DFT results

Crystal; Space group; System; Functional; Remark; Result
trigonal CaAgAu2Ga2; P-3m1; (10-10)-oriented surface, top layer half a layer of CaAg, then AuGa; r2SCAN; -; "Ca surface-atom displacement along the outward normal, referenced to the slab center -0.36 Å; Ag surface-atom displacement along the outward normal, referenced to the slab center -0.22 Å"
BaCaAg2As2; P-3m1; (0001) surface, ending in half a plane of Ba over As; r2SCAN+rVV10; The ionisation energy lies outside the usual range, so it may be wrong; Ba surface-atom displacement along the outward normal, referenced to the slab center -0.39 Å
RbBaMnO4; Pnma; (001) surface, ending in Ba over 2 O; r2SCAN+U; -; Ba surface-atom displacement along the outward normal, referenced to the slab center -0.25 Å
monoclinic KNbPdTe3; P21/m; (10-1)-oriented surface, top layer PdTe, then Te; r2SCAN+rVV10; -; "Te surface-atom displacement along the outward normal, referenced to the slab center -0.01 Å; Pd surface-atom displacement along the outward normal, referenced to the slab center -0.38 Å"